Computed values

compound & case & functional & remark & relative weight of the specified vibration in the band [%] \\
\hline
bare molybdenum (110) substrate & band of the bend of CH bonded to two C and O (mixed with the C-C stretch of CH3 bonded to C; the lower in wavenumber of 2 such; one mode per cell) at the reacting site after the step AlMe2(OiPr) → AlMe(OiPr)* + Me*, 1.1 nm² surface cell & r2SCAN+rVV10 & the product may have lower forms & 57 \\
a-SiO$_{2}$ (4.1 OH/nm²) & band of the rock of CH3 bonded to C (mixed with the rock of CH2 bonded to C and O; the highest in wavenumber of 3 such; one mode per cell) at the reacting site after the step O-H* + SiMe3(OEt) → O-SiMe2(OEt)* + CH4, 1.5 nm² surface cell & r2SCAN+rVV10 & one small patch, and a learned potential made the glass; the product may have lower forms & 40 \\
hydroxylated α-Al$_{2}$O$_{3}$(0001) surface with 15.3 bridging OH groups per nm² & band of the skeletal bend at CH bonded to two C (mixed with the C-C stretch of CH bonded to two C; bend of CH bonded to two C; the highest in wavenumber of 4 such; one mode per cell) at the reacting site after the step O-H* + SiPh(OMe)3 → O-SiPh(OMe)2* + MeOH, 1.4 nm² surface cell & r2SCAN+rVV10 & the product may have lower forms & 42 \\
zincblende ZnS(110) surface with one H$_{2}$S adsorbed per surface Zn atom and 1/3 of the molecules dissociated to SH + H & band of the wag of SH2 bonded to Zn (mixed with the rock of SH2 bonded to Zn; the lower in wavenumber of 2 such; one mode per cell) at the reacting site after the step S-H* + SiMe3(NMe2) → S-SiMe3* + HNMe2, 1.2 nm² surface cell & r2SCAN+rVV10 & the product may have lower forms & 71 \\
bare Ru(0001) & band of the skeletal bend at Si bonded to three C and three Ru (mixed with the symmetric Ru-Si stretch of Si bonded to three C and three Ru; Ru-C stretch of CH3 bonded to Ru and Si; one mode per cell) at the reacting site after the step SiHMe3 → SiMe3* + H*, 1.0 nm² cell & r2SCAN+rVV10 & the product may have lower forms & 27 \\
amorphous InGaZnO4 with 6.9 OH per nm² & band of the bend of OH bonded to Ga and In (mixed with the bend of OH bonded to two Zn; the 4th highest in wavenumber of 4 such; 2 modes per cell) at the reacting site before the step O-SiH2(NEt2)* + H2O → O-SiH2(OH)* + HNEt2 (earlier: SiH2(NEt2)2 binds at O-H and loses NEt2 as HNEt2), 1.2 nm² cell & r2SCAN+rVV10 & one small patch, and a learned potential made the glass & 71 \\
(0001) surface of β-Si$_{3}$N$_{4}$ bearing 6.0 NH$_{2}$ and 6.0 NH per square nanometer & band of the scissor of CH2 bonded to two C (one mode per cell) at the reacting site after the step N-H* + Ru(EtCp)(dmpd) → N-Ru(EtCp)* + Hdmpd (dmpd = 2,4-dimethylpentadienyl), 1.5 nm² surface cell & r2SCAN+rVV10 & the product may have lower forms & 78 \\
Si(100)-(2×1) surface made up of H–Si–Si–NH$_{2}$ dimers with all NH$_{2}$ groups on one side of the row & band of the Hf-N stretch of N bonded to two C and Hf (mixed with the motion of the slab's own bonds; the lower in wavenumber of 2 such; one mode per cell) at the reacting site after the step N-H* + Hf(NEtMe)4 → N-Hf(NEtMe)3* + HNEtMe, 1.2 nm² surface cell & r2SCAN+rVV10 & the product may have lower forms; less sure, as it couples to atoms that were held & 17 \\